Computed values

1. tetragonal TaCoNi (space group #107): LDA magnetic moment per atom 0.03 Bohr magnetons per atom
2. orthorhombic AlBP₂ (space group #31), (100) slab, 5.2 Å thick film: HISS ionization potential (IP) 6.24 eV
3. rhombohedral Ti₂VMoC₄ (space group #160), Hf dopant on a Ti site (Hf_Ti) (site 1 of 2), 1 out of 8: r2SCAN (remark: doubtful: the cells may differ in a second way, such as a distortion that only some of them made, so their differences needn't come from the stated change) D(E) averaged from about 0.4 eV below to about 0.4 eV above EF 0.345 states/eV per atom
4. rhombohedral SrLa₂SnO₆ (space group #146): RS-DDH theoretical width of the largest electronic gap close to EF 5.804 eV, theoretical energy of the lowest unoccupied state relative to the highest occupied state 5.804 eV
5. tetragonal Y₂CdZnAs₂O₂ (space group #115): PBEsol volume per atom 17.6 Å³/atom
6. ScAgSn (space group P-6m2), (11-20) surface, 9.3 Å film: SCAN (remark: doubtful: it includes the strain energy of another functional's geometry) E_surf 1.20 J/m2
7. trigonal La₃BiSe₂ (space group #164), I dopant on a Se site (I_Se), 1 out of 8: HSE06 D(E) averaged from about 0.4 eV below to about 0.4 eV above EF 0.389 states/eV per atom
8. ZrV2O7 (space group Pa-3): BLYP theoretical width of the largest electronic gap close to EF 2.460 eV, theoretical energy of the lowest unoccupied state relative to the highest occupied state 2.460 eV; vs expt.: optical gap = 2.05 eV (ceramic, 298 K, UV-vis absorption)
9. monoclinic Sc₄InSeS₂ (space group #10): r2SCAN+SOC D(E) averaged from about 0.4 eV below to about 0.4 eV above EF 0.465 states/eV per atom
10. monoclinic Na₆MgSn₂ (space group #12), (001) slab, 9.2 Å thick film: SOGGA (remark: doubtful: it includes the strain energy of another functional's geometry) E_surf 0.26 J/m2
11. rhombohedral VZn₃Ga₃ (space group #166): HSEsol theoretical electronic band gap 0.00 eV
12. triclinic BaBiO₃ (space group #2), Se dopant on a Bi site (Se_Bi) (site 2 of 2), 1 out of 6: PET-OMAD-S (machine-learned potential) ΔE_sub 0.92 eV
13. cubic MgS (space group #216), neutral vacancy on the Mg sublattice (V_Mg), in the magnesium-rich limit, using a cell of 54 atoms: SOGGA11 (remark: doubtful: it includes the strain energy of another functional's geometry) formation energy 5.89 eV
14. orthorhombic ordered InP₀.₂As₀.₈ (space group #44), (100) slab, 6.4 Å thick film: SevenNet-0 (machine-learned potential) E_surf 0.43 J/m2
15. C15 TiCo₂ (space group #227), Mo dopant on a Co site (Mo_Co), 1 out of 16: r2SCAN ΔE_sub 0.41 eV
16. AgCuAl2Se4 (space group I-42m), (100) surface, 8.4 Å film: r2SCAN+D3(BJ) electron affinity (EA) 4.74 eV
17. orthorhombic MoRhP (space group #62), neutral P on the Rh site (P_Rh), calculated in a cell of 24 atoms: PBEsol D(E) averaged from about 0.4 eV below to about 0.4 eV above EF 0.608 states/eV per atom
18. tetragonal Y₃Ni₂Zn (space group #123), neutral H in an interstitial position (Hᵢ), calculated in a cell of 24 atoms: PBEsol D(E) averaged from about 0.4 eV below to about 0.4 eV above EF 0.667 states/eV per atom
19. trigonal Li₂SrO₂ (space group #164): MACE-MPA-0 (machine-learned potential) c44 51.78 GPa, VRH Poisson's ratio 0.245, longitudinal sound speed in the polycrystalline material 6.078 km s⁻¹, transverse wave speed cT in a polycrystalline solid 3.531 km s⁻¹, θD from elastic constants 505.0 K
20. hexagonal Zr₂MoB₆ (space group #191), (10-10) slab, 13.9 Å thick film: PBEsol work function 4.23 eV
21. monoclinic AgIBr₂ (space group #12), (100) slab, 7.4 Å thick film: r2SCAN+D4 E_surf 0.17 J/m2
22. hexagonal CsSnSb (space group #186), (11-20) slab, 9.0 Å thick film: HSE06 E_surf 0.32 J/m2
23. tetragonal Lu₃Ru₂Ni (space group #123): PET-OMat-S (machine-learned potential) K0 114 GPa
24. rhombohedral Cs₃Rb₂CuBi₂ (space group #166): r2SCAN conduction-band effective mass 0.18 m_e